Formula; Case; Method; Remark; Result
gas-phase reaction Si(NMe2)3(OtBu) → Si(NMe2)3 + OtBu; -; ωB97M-V//PBE0-D3(BJ); not checked against measurements; "bond-breaking enthalpy at 298 K 518.1 kJ/mol; Gibbs free energy of reaction at 298 K and 1 bar 453 kJ/mol; Gibbs free energy of reaction at 500 K and 1 bar 407 kJ/mol; Gibbs free energy of reaction at 700 K and 1 bar 363 kJ/mol"
Ti substituting for Cu at the (211) twin boundary in θ-CuAl2; 0.74 nm² per solute atom; r2SCAN meta-GGA; "not checked against measurements; a lower, rearranged form isn't counted"; "ΔW_sep per solute atom (Rice-Wang), solute at the most stable site of either fracture surface, negative for embrittlement -0.32 eV; ΔW_sep (solute at its lowest-energy fracture-surface site) -0.07 J/m^2; surface segregation energy from a substitutional site in bulk CuAl2, solute at its most stable site on either fracture surface (negative if bound) -1.05 eV"